Compound  System  Functional  Remark  Result
elementary step CCHCHO* + O* → CCHCO* + OH* on Ru(0001)  -  rev-vdW-DF2  -  length of the breaking C-H bond in the transition state 1.47 Å; H-O bond length in the transition state (forming bond) 1.30 Å; imaginary frequency of the transition state (magnitude, rigid slab) 1492 cm⁻¹; transition-state net Bader charge of the adsorbate -1.64 e; ZPE correction to the forward barrier -0.18 eV
dissociation of adsorbed CHCHCHCHCH into CHCHCHCCH* and H* on Si-terminated NbSi$_{2}$(10$\bar{1}$2)  -  rev-vdW-DF2  -  length of the breaking C-H bond in the transition state 1.65 Å; imaginary frequency of the transition state (magnitude, rigid slab) 958 cm⁻¹; transition-state net Bader charge of the adsorbate -2.74 e; ZPE correction to the forward barrier -0.15 eV
reaction Rh(cod)(Cp)* → Rh(cyclo[CCH2CH2CHCHCH2CH2CH])(Cp)* + H* on Rh(211)  cod: 1,5-cyclooctadiene  rev-vdW-DF2  -  length of the breaking C-H bond in the transition state 1.56 Å; imaginary frequency of the transition state (magnitude, rigid slab) 741 cm⁻¹; transition-state net Bader charge of the adsorbate -0.15 e; ZPE correction to the forward barrier -0.11 eV
the reaction CH3CHO* + O* → CH3CO* + OH* on W(110)  -  rev-vdW-DF2  -  length of the breaking C-H bond in the transition state 1.57 Å; H-O bond length in the transition state (forming bond) 1.22 Å; imaginary frequency of the transition state (magnitude, rigid slab) 1372 cm⁻¹; transition-state net Bader charge of the adsorbate -1.95 e; ZPE correction to the forward barrier -0.11 eV
the reaction cyclo[C(CC)CHCH(O)CHCHCH]* → cyclo[C(CC)CCH(O)CHCHCH]* + H* on Mo(111)  -  rev-vdW-DF2  -  length of the breaking C-H bond in the transition state 1.71 Å; imaginary frequency of the transition state (magnitude, rigid slab) 815 cm⁻¹; transition-state net Bader charge of the adsorbate -2.81 e; ZPE correction to the forward barrier -0.12 eV
reaction Ir(C2H4)2(acac)* → Ir(CH3C(O)CC(CH3)O)(C2H4)2* + H* on Ir(211)  acac: acetylacetonate  rev-vdW-DF2  it probably has a faster way to split  length of the breaking C-H bond in the transition state 1.52 Å; imaginary frequency of the transition state (magnitude, rigid slab) 838 cm⁻¹; transition-state net Bader charge of the adsorbate 0.13 e; ZPE correction to the forward barrier -0.11 eV
elementary step C5H6* → C5H5* + H* on the Ni/Si-terminated (111) surface of NiSi  -  rev-vdW-DF2  -  length of the breaking C-H bond in the transition state 1.46 Å; imaginary frequency of the transition state (magnitude, rigid slab) 629 cm⁻¹; transition-state net Bader charge of the adsorbate -1.57 e; ZPE correction to the forward barrier -0.16 eV
CH$_{3}$C* ⟶ CH$_{2}$C* + H* at the Si-terminated (011) facet of RhSi (MnP structure type, lattice constants b < a < c)  -  rev-vdW-DF2  -  length of the breaking C-H bond in the transition state 1.53 Å; imaginary frequency of the transition state (magnitude, rigid slab) 885 cm⁻¹; transition-state net Bader charge of the adsorbate -0.91 e; ZPE correction to the forward barrier -0.14 eV
elementary step CCCHCCHO* + O* → CCCHCCO* + OH* on Cu(111)  -  rev-vdW-DF2  -  length of the breaking C-H bond in the transition state 1.34 Å; H-O bond length in the transition state (forming bond) 1.28 Å; imaginary frequency of the transition state (magnitude, rigid slab) 1344 cm⁻¹; transition-state net Bader charge of the adsorbate -1.68 e; ZPE correction to the forward barrier -0.18 eV
dissociation of adsorbed CH$_{3}$C into CH$_{2}$C* and H* on Si-terminated Mo$_{3}$Si(110)  -  rev-vdW-DF2  -  length of the breaking C-H bond in the transition state 1.65 Å; imaginary frequency of the transition state (magnitude, rigid slab) 816 cm⁻¹; transition-state net Bader charge of the adsorbate -1.36 e; ZPE correction to the forward barrier -0.12 eV
dissociation of adsorbed C$_{2}$H$_{5}$ into C$_{2}$H$_{4}$* and H* on Al-terminated Al$_{3}$Ti(110)  -  rev-vdW-DF2  -  length of the breaking C-H bond in the transition state 1.63 Å; imaginary frequency of the transition state (magnitude, rigid slab) 811 cm⁻¹; transition-state net Bader charge of the adsorbate -0.80 e; ZPE correction to the forward barrier -0.18 eV
dissociation of adsorbed CH$_{3}$NH$_{2}$ into CH$_{2}$NH$_{2}$* and H* on Si-terminated CoSi$_{2}$(111)  -  rev-vdW-DF2  -  length of the breaking C-H bond in the transition state 1.48 Å; imaginary frequency of the transition state (magnitude, rigid slab) 888 cm⁻¹; transition-state net Bader charge of the adsorbate -0.27 e; ZPE correction to the forward barrier -0.15 eV
reaction CH3C(CH2)CH2* → tmm* + H* on Si-terminated tetragonal WSi2(112)  tmm: trimethylenemethane  rev-vdW-DF2  -  length of the breaking C-H bond in the transition state 1.46 Å; imaginary frequency of the transition state (magnitude, rigid slab) 1007 cm⁻¹; transition-state net Bader charge of the adsorbate -1.24 e; ZPE correction to the forward barrier -0.15 eV
elementary step CH$_{3}$NC* → CH$_{2}$NC* + H* at the Co/Si-terminated (100) surface of CoSi  -  rev-vdW-DF2  -  length of the breaking C-H bond in the transition state 1.65 Å; imaginary frequency of the transition state (magnitude, rigid slab) 831 cm⁻¹; transition-state net Bader charge of the adsorbate -0.49 e; ZPE correction to the forward barrier -0.15 eV
reaction CH2NH* → CHNH* + H* on Si-terminated ZrSi2(021) (axes c < a < b)  -  rev-vdW-DF2  -  length of the breaking C-H bond in the transition state 1.59 Å; imaginary frequency of the transition state (magnitude, rigid slab) 966 cm⁻¹; transition-state net Bader charge of the adsorbate -1.41 e; ZPE correction to the forward barrier -0.19 eV
reaction cyclo[CH2CH2CHCHCH]* → CpH* + H* on Si-terminated C54-TiSi2(111)  -  rev-vdW-DF2  -  length of the breaking C-H bond in the transition state 1.75 Å; imaginary frequency of the transition state (magnitude, rigid slab) 672 cm⁻¹; transition-state net Bader charge of the adsorbate -0.59 e; ZPE correction to the forward barrier -0.18 eV